{"formula": "stronalsite (Na₂SrAl₄Si₄O₁₆)", "xc": "r2SCAN meta-GGA", "energy separation between the two highest valence bands [eV]": 0.00}